Calculations on the KRh₂P₂ (100) surface (I4/mmm, No. 139) (5.8 Å thin film) with WC yield a surface energy of 1.26 J/m2.
Calculations on Y2CuTe (Cmcm) with PBEsol yield a density of states within about 0.2 eV of the Fermi level of 0.620 states/eV per atom, a shear modulus (Hill average) of 33.41 GPa, a Young's modulus (Hill average) of 86.38 GPa, a Poisson's ratio (Hill average) of 0.293, a longitudinal speed of sound in a polycrystal of 4.270 km/s and a transverse speed of sound in a polycrystal of 2.311 km/s.
Calculations on the TiTa₂Ru₄Al (110) surface (P4/mmm, No. 123) (4.4 Å thin film) with r2SCAN+SOC yield a density of states within about 0.2 eV of the Fermi level of 0.673 states/eV per atom.
With LDA, we obtain for the Ag₄Cu₃ (100) surface (I4mm, No. 107) (5.6 Å thin film) (remark: doubtful: the cells may differ in a second way, such as a distortion that only some of them made, so their differences needn't come from the stated change) a density of states within about 0.2 eV of the Fermi level of 0.295 states/eV per atom.
Calculations on NaLiMnI4 (I-4) with r²SCAN yield a bulk modulus of 7 GPa.
With r²SCAN, we obtain for the (110) surface of Mn2ZnGa (Fm-3m) (8.3 Å film) a mean distance to the nearest neighbour of 2.658 Å, a distance between the film's outermost nuclei of 7.033 Å and a shortest distance between two atoms of 2.652 Å.
With PBEsol+DMFT, we obtain for a zinc atom occupying a nickel lattice site (ZnNi) in ScNi₂Al₃ (P6₃/mmc, No. 194) (1-in-16 replacement) a largest lasting moment of a d shell in the paramagnet of 0.044 μB and a largest instantaneous moment of a d shell of 0.952 μB.
With r2SCAN+rVV10, we obtain for ScHf₂Fe₉ (R3̄m, No. 166) a density of states within about 0.4 eV of the Fermi level of 0.533 states/eV per atom, a spin polarisation near the Fermi level of -27.44 % and a largest spin moment on one atom of 2.670 μB.
With PBEsol, we obtain for Hf₃Fe₈Sn (Cm, No. 8) a density of states within about 0.4 eV of the Fermi level of 0.819 states/eV per atom, a spin polarisation near the Fermi level of -4.25 % and a largest spin moment on one atom of 1.826 μB.
Calculations on the Mo₂Co₃Si₄ (100) surface (Imm2, No. 44) (7.7 Å thin film) with PBEsol yield a surface energy of 2.35 J/m2.
Calculations on a neutral nickel vacancy defect (VNi) in PtNiCu₂ (P4/mmm, No. 123) (cell size N_atoms = 32) with PBEsol yield a density of states within about 0.4 eV of the Fermi level of 1.271 states/eV per atom, a net spin moment of the cell of 0.002 μB and a largest spin moment on one atom of 0.001 μB.
Calculations on a neutral Rh interstitial in SrRh4Ga6 (P-6m2) (33-atom cell) with PBEsol yield a density of states within about 0.4 eV of the Fermi level of 0.434 states/eV per atom.
With PBEsol, we obtain for a silver atom occupying a rhodium lattice site (AgRh) (site 1 of 2) in La₈Rh₅Co (I4̄, No. 82) (1-in-10 replacement) a density of states within about 0.4 eV of the Fermi level of 0.619 states/eV per atom.
Calculations on N substituting for S (site 7 of 7) in MgZn6S7 (R3m) (1 in 21) with LDA (remark: doubtful) yield a net spin moment of the cell of 0.403 μB and a largest spin moment on one atom of 0.151 μB.
With HSE06, we obtain for a tin atom occupying an aluminum lattice site (SnAl) (14-fold site) in FeAl₂ (Fd3̄m, No. 227) (1-in-16 replacement) a density of states within about 0.4 eV of the Fermi level of 0.288 states/eV per atom, a spin polarisation near the Fermi level of 16.30 %, a net spin moment of the cell of 14.14 μB and a largest spin moment on one atom of 2.287 μB.
Calculations on the (0001) surface of RhCu2 (P-3m1) (18.8 Å film) with HSE06 yield a calculated band gap of 0.00 eV.